| Compound | Symmetry | Case | Functional | Remark | Result |
|---|---|---|---|---|---|
| tetragonal FeNi9Cu2 | P4/mmm, No. 123 | - | DFT (PBEsol) | - | density of states within about 0.4 eV of the Fermi level 1.183 states/eV per atom; spin polarisation near the Fermi level -50.91 %; largest spin moment on one atom 2.742 μB |
| orthorhombic Ti5NbIr6 | Immm, No. 71 | - | BEEF-vdW | - | density of states within about 0.4 eV of the Fermi level 0.652 states/eV per atom |
| NbMoS4 | P-3m1 | - | HSE06 hybrid DFT | - | density of states within about 0.4 eV of the Fermi level 0.291 states/eV per atom |
| ReSnTeS2Se | Cm | +3% biaxial strain in the (010) plane, other dimensions held | DFT (PBEsol) | - | density of states within about 0.4 eV of the Fermi level 0.422 states/eV per atom; energy relative to the unstrained cell 10.65 meV/atom; mean in-plane stress, positive in tension 2.254 GPa |
| orthorhombic La4Bi3Te | Fmmm, No. 69 | - | r2SCAN meta-GGA | - | density of states within about 0.4 eV of the Fermi level 0.344 states/eV per atom |
| Cs3RbGa4H4 | Pm | - | r2SCAN meta-GGA | - | density of states within about 0.4 eV of the Fermi level 0.240 states/eV per atom |
| orthorhombic Zn2PtO4 | Imma, No. 74 | Imma site ordering, fraction of unlike pairs = 62% | r2SCAN meta-GGA | - | density of states within about 0.4 eV of the Fermi level 0.488 states/eV per atom; energy relative to the Cmmm order 350.6 meV/atom |
| Sc7Ni2Te2 | Imm2 | - | DFT-LDA | - | density of states within about 0.4 eV of the Fermi level 0.977 states/eV per atom |
| orthorhombic Ru6In5Sn | Cmmm, No. 65 | +2% equibiaxial strain in (001), other strain components zero | DFT (PBEsol) | - | density of states within about 0.4 eV of the Fermi level 1.020 states/eV per atom; energy relative to the unstrained cell 15.42 meV/atom; mean in-plane stress, positive in tension 7.411 GPa |
| orthorhombic Ag2Zn5Al | Pbam, No. 55 | +3% equibiaxial strain in (010), other strain components zero | r2SCAN meta-GGA | - | density of states within about 0.4 eV of the Fermi level 0.292 states/eV per atom; mean in-plane stress, positive in tension 4.817 GPa |
| orthorhombic CdPbAs2 | Ama2, No. 40 | - | DFT (PBEsol) | - | density of states within about 0.4 eV of the Fermi level 0.207 states/eV per atom |
| tetragonal IrMn | P4/mmm, No. 123 | +0.5% (001) biaxial strain | DFT (PBEsol) | - | density of states within about 0.4 eV of the Fermi level 0.986 states/eV per atom; largest spin moment on one atom 2.070 μB; orbital moment of the most magnetic element 0.062 μB; energy relative to the unstrained cell 0.833 meV/atom; mean in-plane stress, positive in tension 2.091 GPa |
| Bi2SbSe4 | Imma | - | r²SCAN+SOC | - | density of states within about 0.4 eV of the Fermi level 0.330 states/eV per atom |
| orthorhombic NbVNi4 | Pmmn, No. 59 | - | DFT-LDA | - | density of states within about 0.4 eV of the Fermi level 0.800 states/eV per atom |
| tetragonal Ni12AlP3 | P4/mmm, No. 123 | - | rMS-RPBEl | - | density of states within about 0.4 eV of the Fermi level 0.760 states/eV per atom |
| tetragonal Mn2Ga3 | P4/m, No. 83 | magnetic moments reversed on every other (001) plane | MGGAC | - | density of states within about 0.4 eV of the Fermi level 0.340 states/eV per atom; largest spin moment on one atom 3.370 μB |
| tetragonal NiNbGe2 | P4/nmm, No. 129 | spin polarization neglected | DFT (PBEsol) | doubtful: the average over energy may be far from the value at the Fermi level itself, and can even change the other way | density of states within about 0.4 eV of the Fermi level 0.612 states/eV per atom |
| tetragonal Ca3W2N6 | I4/mmm, No. 139 | +1% (001) biaxial strain | SCAN | - | density of states within about 0.4 eV of the Fermi level 0.079 states/eV per atom |
| NbSTe | Cm | at 1.5 GPa | rev-vdW-DF2 | doubtful: the average over energy may be far from the value at the Fermi level itself, and can even change the other way | density of states within about 0.4 eV of the Fermi level 0.701 states/eV per atom |
| cubic SbSe2 | Pa-3, No. 205 | - | revTPSS | - | density of states within about 0.4 eV of the Fermi level 0.817 states/eV per atom |
| beta-Co | - | parallel (FM) spin order | GW (G0W0@PBEsol) | - | density of states within about 0.4 eV of the Fermi level 1.077 states/eV per atom; spin polarisation near the Fermi level -69.38 % |
| trigonal VSn2PtSe8 | P3m1, No. 156 | +1.6% axial strain in the [0001] direction | MS-PBEl | - | density of states within about 0.4 eV of the Fermi level 0.262 states/eV per atom; spin polarisation near the Fermi level 52.59 %; largest spin moment on one atom 1.723 μB |
| ScCo2C | P6222 | at 7.5 GPa | DFT-LDA | - | density of states within about 0.4 eV of the Fermi level 0.854 states/eV per atom |
| trigonal NbPt4Se8Te2 | P3m1, No. 156 | +2.4% (0001) biaxial strain | r2SCAN meta-GGA | - | density of states within about 0.4 eV of the Fermi level 0.341 states/eV per atom |